Calculated properties

Calculations on interstitial H near the interface of orthorhombic Hf0.5Zr0.5O2(100) on amorphous SiO2 (4.1 Å into the orthorhombic Hf0.5Zr0.5O2 from interface 2, bonded to 1 O at charge +1, bonded to 1 Hf + 2 Zr at charge -1) with HISS (remark: one site in one model; one charge is only metastable; the H stays a proton, with its electrons on the stack's own atoms; its depth differs with its charge; the same calculation in HSE06 missed its lab check) yield a thermodynamic transition level (+1/0) with respect to the valence band maximum of orthorhombic Hf<sub>0.5</sub>Zr<sub>0.5</sub>O<sub>2</sub> of 6.64 eV.